compound	symmetry	case	method	calculated bandgap [eV]	observed
tetragonal barium titanium oxide	P4mm	at the r²SCAN equilibrium geometry	HSE06	3.31	band gap 3.2 eV (tetragonal)